Simulation summary

crystal; space group; theory; result
Nd6N3S4Cl; Pnma; r²SCAN; "mh* along b 2.9 m₀; hole effective mass along a 26 m₀; hole effective mass along c 26 m₀"
Sr2H3Cl; P-3m1; r²SCAN; "hole effective mass mh* in the (001) plane 0.27 m₀; hole effective mass along c 3.8 m₀"
LiHgOCl; Pmma; r²SCAN+rVV10; "hole effective mass along a 0.59 m₀; mh* along b 1.6 m₀; hole effective mass along c 20 m₀"
CuSeO4; C222_1; r²SCAN; "mh* along b 2.8 m₀; hole effective mass along c 3.6 m₀; hole effective mass along a 15 m₀"